Computed values

With r2SCAN on r2SCAN+rVV10 geometries, we obtain for a C atom (in a molecule with no bond to the surface; bonded to H and 2 C; one of 6 alike) of intact adsorbed benzene on adsorbate-free Cu (111) facet (1.14 nm⁻² coverage) a ground-state Bader charge of C of -0.10 e and an initial-state C 1s CLS range over like atoms (max − min) of 0.10 eV. Calculations on Ir adatom on monolayer WS2, biaxial tensile strain ε = 3%, single-adatom limit with transition-state theory on rev-vdW-DF2 with r2SCAN+rVV10's prefactor (remark: the same calculation in r2SCAN+rVV10 missed its lab check on barriers) yield a surface-diffusion hop rate per path, lowest-barrier direction, 25 °C of 2.7e-08 s⁻¹, a surface-diffusion hop rate per path, lowest-barrier direction, 100 °C of 0.00036 s⁻¹, a surface-diffusion hop rate per path, lowest-barrier direction, 250 °C of 19 s⁻¹ and a surface-diffusion hop rate per path, lowest-barrier direction, 400 °C of 7500 s⁻¹. Calculations on a surface Mo atom (bonded to 2 O and 10 Mo, and to N of the adsorbate; 0.9 Å below the adsorbate-free surface's top heavy atom) beside reacted Hf(NEt2)4 (split into C12H30HfN3 (on O) and C4H10N (on Mo)) on O-covered Mo(110) (0.50 ML, threefold sites, 2×1) (0.55 nm⁻² coverage) with r2SCAN on r2SCAN+rVV10 geometries (remark: other products may be lower) yield a ground-state Bader charge of Mo of 0.78 e and a QTAIM charge of Mo in the presence of the core hole, including the hole's charge of 0.32 e. With DFT (r2SCAN), we obtain for Ce on the Te site (Ce_Te) in paratellurite (tellurium dioxide) (remark: this charge state isn't settled) a distance between Ce and its nearest neighbor O in the +3 charge state of 2.18 Å, a Δr(Ce) from the lattice site, q = +3 of 0.92 Å, a distance between Ce and its nearest neighbor O in the 0 charge state of 2.13 Å, a Δr(Ce) from the lattice site, q = 0 of 0.30 Å, a distance between Ce and its nearest neighbor O in the -1 charge state of 2.30 Å and a Δr(Ce) from the lattice site, q = -1 of 0.48 Å.